Simulation summary

rVV10 predicts that a sheet of SnSSe [C2/c] (1 layer) has a conduction band minimum below the vacuum level of 5.49 eV.